First-principles data

Task: estimate the r2SCAN+rVV10 result for Ge3Se4 [I-42m].
Answer: volume 21.8 Å3/atom

Q: What does r2SCAN give for FeRh3Al4 [Im-3m]?
A: The formation energy from the elements is -0.91 eV/atom.

Q: What does r2SCAN give for Rb2HgSnSe4 [I-42m]?
A: The bulk modulus B is 21 GPa.

Q: What does r2SCAN give for Ta3Ga2N [P4132]?
A: The volume is 14.2 Å3/atom.

Task: estimate the r2SCAN result for BaPdIn3 [Cmcm].
Answer: density ρ 7.21 g/cm^3, decomposition energy ΔE_d (compound minus competing phases) 2 meV/atom, atomisation energy per atom 3.30 eV/atom and density of states at the Fermi level 0.36 per eV per atom

Q: What does r2SCAN give for the (110) facet of SrAg9Al2 [I41/amd] (alternative slab cut)?
A: The E_surf is 0.92 J/m2.

Q: What does r2SCAN+U give for SrCu2O3 [Cmmm]?
A: The magnetization M is 0.00 Bohr magnetons per atom.

Task: estimate the r2SCAN result for Sc3CuO [Cmcm].
Answer: magnetization M 0.00 Bohr magnetons per atom

Q: What does the RPA on the bulk modulus (on r2SCAN's orbitals) give for Ti3ZnO [Cmcm]?
A: The random phase approximation (RPA) bulk modulus B is 148 GPa.

Task: estimate the r2SCAN result for NaBH4 [Pnma].
Answer: volume 8.9 Å3/atom

Q: What does r2SCAN give for HfVW [Cmcm]?
A: The bulk modulus B is 196 GPa.

Task: estimate the r2SCAN result for HfCuGa [P63/mmc].
Answer: rigidity modulus 80 GPa and modulus of elasticity 202 GPa

Q: What does PBEsol give for LaVGe3 [P63/mmc]?
A: The bulk modulus B is 109 GPa.

Q: What does r2SCAN give for the (11-1) facet of Ag2In2GeS6 [Cc] (remark: may be polar)?
A: The E_surf is 0.38 J/m2.

Q: What does the RPA on the bulk modulus (on r2SCAN's orbitals) give for Ti8C5 [R-3m]?
A: The random phase approximation (RPA) bulk modulus B is 177 GPa.

Task: estimate the r2SCAN result for A15 Nb3Ge [Pm-3n].
Answer: formation energy from the elements -0.33 eV/atom

Q: What does r2SCAN give for the (110) facet of half-Heusler MnCoSb [F-43m]?
A: The E_surf is 1.40 J/m2.

Q: What does r2SCAN give for Fe7Ni5 [P4/mmm]?
A: The largest local moment is 2.95 Bohr magnetons, the J_s is 1.98 T, the Fermi-level spin polarization magnitude is 58 % and the min(E_non-FM) − E_FM is 20 meV per magnetic atom.

Q: What does the RPA on the bulk modulus (on r2SCAN's orbitals) give for ordered CdSn0.5Si0.5P2 [I-4]?
A: The random phase approximation (RPA) bulk modulus B is 77.4 GPa.

Q: What does r2SCAN give for the (40-1) facet of FeCo6 [C2/m]?
A: The electron work function is 4.85 eV.

Q: What does derived from the RPA on the spins' coupling (on r2SCAN+U's orbitals) give for BaCr2O4 [Pmmn]?
A: The energy gain of the best antiparallel spin arrangement over parallel alignment in the random phase approximation is 24 meV per magnetic atom.

Task: estimate the r2SCAN+U result for Ca3LaCr2Ti2O12 [Pm].
Answer: density ρ 4.83 g/cm^3 and decomposition energy ΔE_d (compound minus competing phases) 14 meV/atom

Task: estimate the r2SCAN+U result for the (01-12) surface of TlFeF6 [R-3].
Answer: E_surf 0.56 J/m2

Q: What does r2SCAN give for the (110) facet of CsN2 [Immm]?
A: The electron work function is 1.11 eV.